DFT results

Q: What does r2SCAN with HSE06 band edges give for N at the O position in tetragonal Bi2 Dy1 I1 O4 [P4/mmm]?
A: The unpaired electrons (charge +3) is 2, the unpaired electrons (charge +2) is 1, the unpaired electrons (charge +1) is 0.00, the unpaired electrons (charge 0) is 1 and the unpaired electrons (charge -1) is 0.00.

Task: estimate the r²SCAN result for the tetragonal Al3 Au1 Fe2 (100) surface [P4/mmm] (Fe2Au-terminated, with 3 Al beneath).
Answer: work function 4.45 eV